{"compound": "Sn5STe4", "space_group": "R-3m, No. 166", "system": "fixed Pb5STe4 cell", "method": "HSE06", "calculated minimum direct energy gap [eV]": 0.379}
{"compound": "zinc-blende AlP", "system": "+1.5% equibiaxial strain in (111)", "method": "r2SCAN", "E(ε) − E(0) [meV/atom]": 5.693, "mean in-plane stress σ∥ (positive = tensile) [GPa]": 2.898}